{"compound": "Si0.5Ge0.5(100)-(2×1), with one H on each dimer atom", "system": "band of the torsion of CH3 bonded to N (mixed with the skeletal bend at Hf bonded to three N and Si; motion of the slab's own bonds; 4 modes per cell) at the reacting site after the step Si-H* + Hf(NMe2)4 → Si-Hf(NMe2)3* + HNMe2, 1.2 nm² cell", "method": "DFT-PBEsol", "remark": "not checked against measurements; one random arrangement of the alloy; the product may have lower forms; rough, from few k-points", "integrated IR absorption intensity per cell, summed over both in-plane polarisations [km/mol]": 8.7}
{"compound": "β-Si₃N₄(0001) with 6.0 NH₂/nm² and 6.0 NH/nm²", "system": "band of the antisymmetric N-H stretch of weakly hydrogen-bonded NH2 bonded to Si (2 modes per cell) at the reacting site before the step N-H* + SiH3(NiPr2) → N-SiH3* + HNiPr2, 1.5 nm² surface cell", "method": "rev-vdW-DF2", "remark": "not checked against measurements", "infrared band strength per cell for out-of-plane polarisation [km/mol]": 7.3}
{"compound": "(101)-oriented alpha-cristobalite SiO₂ with 4.9 surface NH₂ sites per nm²", "system": "band of the rock of NH2 bonded to Si (mixed with the Si-N stretch of NH2 bonded to Si; motion of the slab's own bonds; 8 modes per cell) at the reacting site before the step N-H* + HfCl4 → N-HfCl3* + HCl, 1.6 nm² surface cell", "method": "DFT-PBEsol", "remark": "not checked against measurements; one of several forms of this termination; rough, from few k-points", "integrated IR absorption intensity per cell, summed over both in-plane polarisations [km/mol]": 490}
{"compound": "H-terminated Si(100)-(2×1) (one H per dimer atom)", "system": "band of the rock of CH3 bonded to N (mixed with the rock of CH3 bonded to C; the lower in wavenumber of 2 such; 2 modes per cell) at the reacting site after the step Si-H* + Hf(NEtMe)4 → Si-NEtMe* + HfH(NEtMe)3, 1.2 nm² surface cell", "method": "r2SCAN+rVV10", "remark": "not checked against measurements; this method's intensities are noisy on Si and Ge, and weak ones by twofold or more; the product may have lower forms", "infrared band strength per cell for out-of-plane polarisation [km/mol]": 1.7}
{"compound": "amorphous InGaZnO4 with 6.9 OH per nm²", "system": "band of the O-H stretch of weakly hydrogen-bonded OH bonded to Ga (one mode per cell), 1.2 nm² cell", "method": "DFT-PBEsol", "remark": "not checked against measurements; one small patch, and a learned potential made the glass", "infrared band strength per cell for out-of-plane polarisation [km/mol]": 0.0}
{"compound": "surface-hydroxylated α-Al₂O₃(0001) with bridge-bonded OH at an areal density of 15.3 nm⁻²", "system": "band of the antisymmetric Hf-Cl stretch of Cl bonded to Hf (one mode per cell) at the reacting site after the step O-H* + HfCl4 → O-HfCl3* + HCl, 1.4 nm² surface cell", "method": "DFT-PBEsol", "remark": "not checked against measurements; the product may have lower forms; less sure, as it couples to atoms that were held; rough, from few k-points", "integrated IR absorption intensity per cell, summed over both in-plane polarisations [km/mol]": 82}
{"compound": "hydroxylated β-Ga₂O₃(010) surface with 5.8 terminal and 5.8 bridging OH groups per nm²", "system": "band of the antisymmetric Ga-O stretch of OH bonded to two Ga (mixed with the skeletal bend at OH bonded to two Ga; Ga-O stretch of OH bonded to Ga; 8 modes per cell), 1.4 nm² surface cell", "method": "DFT-PBEsol", "remark": "not checked against measurements; less sure, as it couples to atoms that were held", "infrared band strength per cell for out-of-plane polarisation [km/mol]": 14}
{"compound": "dimerized Ge(100)-(2×1) slab with one Ge–OH and one Ge–H bond per dimer (all Ge–OH on the same side of the row)", "system": "band of the Ge-O stretch of O bonded to Ge and Hf (mixed with the Hf-O stretch of O bonded to Ge and Hf; motion of the slab's own bonds; the lower in wavenumber of 2 such; one mode per cell) at the reacting site after the step O-H* + Hf(NMe2)4 → O-Hf(NMe2)3* + HNMe2, 1.3 nm² surface cell", "method": "r2SCAN+rVV10", "remark": "not checked against measurements; this method's intensities are noisy on Si and Ge, and weak ones by twofold or more; the product may have lower forms", "infrared band strength per cell for out-of-plane polarisation [km/mol]": 3.9}
{"compound": "saturated GaN(101̄0) with one Ga–NH₂ bond per topmost Ga and one N–H bond per topmost N", "system": "band of the N-H stretch of weakly hydrogen-bonded NH bonded to three Ga (6 modes per cell), 1.0 nm² surface cell", "method": "DFT-PBEsol", "remark": "not checked against measurements; rough, from few k-points", "integrated IR absorption intensity per cell, summed over both in-plane polarisations [km/mol]": 1500}
{"compound": "clean AlN(10-10)", "system": "band of the rock of NH2 bonded to Al and N (mixed with the twist of NH2 bonded to Al and N; one mode per cell) at the reacting site after the step N2H4(g) → N2H3* + H* (at two bonded surface atoms (bare Al and bare N)), 1.2 nm² surface cell", "method": "DFT-PBEsol", "remark": "not checked against measurements; the product may have lower forms; rough, from few k-points", "integrated IR absorption intensity per cell, summed over both in-plane polarisations [km/mol]": 160}
{"compound": "hydroxylated (1̄11)-oriented monoclinic HfO₂ surface with 2.3 × 10¹⁴ terminal and 2.3 × 10¹⁴ bridging OH per cm²", "system": "band of the Mo-C stretch of C bonded to Mo and O (one mode per cell) at the reacting site after the step Mo(CO)6 → Mo(CO)5* + CO, 1.3 nm² surface cell", "method": "DFT-PBEsol", "remark": "not checked against measurements; the product may have lower forms; rough, from few k-points", "integrated IR absorption intensity per cell, summed over both in-plane polarisations [km/mol]": 8.1}
{"compound": "hydroxylated rutile SnO2(110), with 4.7 terminal OH and 4.7 bridging OH per nm²", "system": "band of the bend of OH bonded to two Sn (the lower in wavenumber of 2 such; 6 modes per cell), 1.3 nm² surface cell", "method": "DFT-PBEsol", "remark": "not checked against measurements", "infrared band strength per cell for out-of-plane polarisation [km/mol]": 73}